Task: estimate the CCSD(T)//ωB97X-D3(BJ) result for gaseous Rh(PMe3) (name: (trimethylphosphine)rhodium) (remark: not checked against measurements; more diffuse functions might bind the anion more; the ion is at best metastable).
Answer: adiabatic electron affinity 0.58 eV and anion vertical detachment energy 0.66 eV

Task: estimate the ωB97M-V//ωB97X-D3(BJ) result for gaseous Ti(MeCp)Cl2 (name: dichloro(methylcyclopentadienyl)titanium) (remark: not checked against measurements).
Answer: adiabatic electron affinity 1.51 eV

Task: estimate the ωB97M-V//ωB97X-D3(BJ) result for gaseous YCl(OMe) (name: chloro(methoxo)yttrium) (remark: not checked against measurements).
Answer: adiabatic electron affinity 1.12 eV

Q: What does B2GP-PLYP-D3(BJ)//ωB97X-D3(BJ) give for gaseous MoO2Br (name: bromodioxomolybdenum) (remark: not checked against measurements; a ground state's spin is unsure)?
A: The adiabatic electron affinity is 2.35 eV.

Task: estimate the PBE0-D3(BJ)//ωB97X-D3(BJ) result for gaseous 4-NCC6H4NH2 (name: 4-aminobenzonitrile) (remark: this method's mean absolute error is over its lab check's limit; more diffuse functions might bind the anion more; the ion is at best metastable; a dipole-bound anion wouldn't show in this basis).
Answer: adiabatic electron affinity -0.14 eV

Q: What does PBE0-D3(BJ)//ωB97X-D3(BJ) give for gaseous (CH2SiCl2)2 (name: 1,1,3,3-tetrachloro-1,3-disilacyclobutane) (remark: this method's mean absolute error is over its lab check's limit)?
A: The adiabatic electron affinity is 0.67 eV.

Task: estimate the ωB97M-V//ωB97X-D3(BJ) result for gaseous WF4(OH) (name: tetrafluoro(hydroxo)tungsten) (remark: not checked against measurements; a ground state's spin is unsure).
Answer: adiabatic electron affinity 1.94 eV and anion vertical detachment energy 2.68 eV

Q: What does PBE0-D3(BJ)//ωB97X-D3(BJ) give for gaseous GaHEt2 (name: diethylhydridogallium) (remark: not checked against measurements; the ion is at best metastable)?
A: The adiabatic electron affinity is 0.06 eV and the anion vertical detachment energy is 0.76 eV.